Calculated properties

## a-InGaZnO (In:Ga:Zn = 4:2:3), In atom (bonded to 6 O; 3.37 Å from the defect) at interstitial H (charge -1; as H on metal; nearest metals Ga at 1.6 Å, Zn at 2.0 Å, In at 2.7 Å, Zn at 3.0 Å and Zn at 3.3 Å)
r2SCAN results
remark: such values missed their lab check, which had only other elements; a learned potential made the glass; usually not the lowest form at this charge
C_Q(¹¹⁵In): -142 MHz
quadrupolar asymmetry parameter ηQ: 0.59

## gaseous Nb(OMe)3, name: trimethoxoniobium
r²SCAN-D4//ωB97X-D3(BJ) results
singlet–triplet splitting ΔEST (triplet minus singlet, no ZPE): 0.07 eV

## molybdenum in Im3̄m, substrate-free layer, 0.89 nm thick, parallel to the (110) plane, thickness 4 ML, temperature 300 K, current direction [11̄1̄], resolved by atomic-sphere weights
r2SCAN results
fraction of the ballistic conductance carried by layer 1 from the top: 32.3 %
fraction of the ballistic conductance carried by layer 2 from the top: 17.7 %

## reaction Ti(N(CH3)2)* → Ti(CH3NCH2)* + H* on N/Ti-terminated TiN(100)
harmonic transition-state theory on RPBE//rev-vdW-DF2 results
remark: the barrier may be too low, as DFT didn't follow the whole path
log10 of the rate constant of the forward reaction in s⁻¹ at 200 °C: 7.7
log10 of the rate constant of the forward reaction in s⁻¹ at 300 °C: 8.6
log10 of the rate constant of the forward reaction in s⁻¹ at 400 °C: 9.3

## intermetallic Hf₅NiSn₃ in P6₃/mcm, relaxed using the r2SCAN functional
LAK results
ρ₀λ product along a (constant mean free path approximation): 25.5 ×10⁻¹⁶ Ω m²
product of bulk resistivity and electron mean free path for current along c, with constant mean free path: 10.0 ×10⁻¹⁶ Ω m²
product of bulk resistivity and electron mean free path ρ0λ (constant λ, conductivity averaged over directions): 16.8 ×10⁻¹⁶ Ω m²

## otherwise clean Si(001)-2×1, with one As atom just under the site, reaction H* + H* → H2(g) (recombinative desorption) at the two atoms of one dimer (Si-H and Si-H), 2.36 nm² cell
HSE06-D3(BJ)//r²SCAN+rVV10 results
remark: r2SCAN+rVV10 missed its lab check on barriers; its electronic state is in doubt
Ea: 2.60 eV
energy barrier of the reverse surface reaction, from adsorbed products: 0.56 eV

## gas-phase reaction MoCl₅ + CH₃OH → Mo(CH₃O)Cl₄ + HCl
CCSD(T)//ωB97X-D3(BJ) results
remark: the same calculation in ωB97M-V missed its lab check on activation energies; its basis overbinds saddles with such heavy atoms, so the barrier is probably too low
enthalpy of activation at 298 K (doublet pathway, from separated reactants): -0.3 kJ mol⁻¹

## added hydrogen atom in amorphous TiN, mean across supercells, quantum tunneling not included
PBEsol + harmonic transition-state theory on rescaled r²SCAN geometries and vibrations results
remark: not checked against measurements; for H in metallic glasses such barriers are mostly above the measured ones; a learned potential made the glass; may be off by several orders of magnitude
decadic logarithm of the 25 °C diffusion constant in m²/s: -35.2
decadic logarithm of the 100 °C diffusion constant in m²/s: -29.3
decadic logarithm of the 400 °C diffusion constant in m²/s: -18.9

## gas-phase dissociative ionization e⁻ + CHCl=CHCl → CHClCH⁺ (rearranged) + Cl + 2 e⁻, parent molecule: (Z)-1,2-dichloroethylene
ωB97M-V//ωB97X-D3(BJ) results
thermodynamic energy threshold E_thr at 0 K: 11.92 eV

## Si substituting for Al at the metastable form of the coincidence interface of RuAl(110) with O-terminated α-quartz SiO2(0001), one solute atom per 1.26 nm², matched at 10:6 surface cells, rotated by 0°, SiO2 strained by 1.1% and -1%
PBEsol results
remark: the same calculation in r2SCAN missed its lab check; an idealized interface, with no sites tried inside the SiO2; the partner has distorted; the clean interface may be only metastable; the interface was relaxed in a higher electronic state; the conductor would break within itself first; the fracture surfaces are metastable; the bare oxygen-rich face may have a lower form
Rice-Wang ΔW_sep per solute, solute retained on the cleaved RuAl surface (< 0 embrittling): 0.11 eV

## a-InGaZnO (In:Ga:Zn = 2:1:2), Ga atom (bonded to 4 O; 3.69 Å from the defect) at an O vacancy holding one H (charge -1; as H on metal; the missing O was bonded to 1 In, 1 Ga and 2 Zn; nearest metals Ga at 1.5 Å, In at 1.9 Å, Zn at 2.2 Å, In at 3.0 Å and In at 3.6 Å)
LAK on r²SCAN geometries results
remark: such values missed their lab check; a learned potential made the glass; metals trap two of the electrons, and in HSE06 such forms are almost never as stable as charge +1
⁷¹Ga quadrupole coupling C_Q (eQV_zz/h): 12.5 MHz

## intermetallic Li₅In₄ in P3̄m1, relaxed using the r2SCAN functional
r2SCAN results
ballistic conductance per unit area across the (0001) plane: 0.316 ×10¹⁵ S/m²
ballistic conductance per unit area across the (101̄0) plane: 0.305 ×10¹⁵ S/m²
ballistic conductance per unit area across the (112̄0) plane: 0.307 ×10¹⁵ S/m²
ballistic conductance per unit area across the (101̄1) plane: 0.303 ×10¹⁵ S/m²

## β-silicon nitride in P6₃/m, complex of a Si vacancy and a H interstitial (V_Si–Hᵢ), charge -3, Cs symmetry, local vibrational mode: the highest of 2 found about its light atoms, mainly a stretch of N-H
r2SCAN results
H→D isotope shift of the defect's harmonic vibrational frequency: -877.5 cm^-1
ν(H)/ν(D) (harmonic, H → D at the defect): 1.368
Δω_harm (¹⁴N → ¹⁵N at an N site 1.03 Å from the defect H): -7.1 cm^-1

## gaseous CH2SH⁻, singlet, anion of: sulfanylmethyl radical
ωB97X-D3(BJ) results
CH₂ group charge (Hirshfeld): -0.62 e
SH group charge (Hirshfeld): -0.38 e

## self-trapped holes (a peroxide at charge +2) in amorphous In-Ga-Zn oxide (In:Ga:Zn = 3:1:2), on atoms within a few Å of an O site at the top of the valence band, originally bonded to Ga at 1.86 Å, Zn at 1.98 Å, Zn at 2.16 Å, In at 2.21 Å, Fermi level at the conduction band minimum, against the perfect film
HISS results
remark: a learned potential made the glass; not checked against measurements, and a related check on crystals missed; one site in one model
energy of formation for charge state +2: 3.32 eV

## the reaction CH2NH* → CH2N* + H* on Mo/N-terminated β-Mo2N(001)
rev-vdW-DF2 results
remark: not checked against measurements
surface reaction energy ΔE, each adsorbate in its own cell: -0.02 eV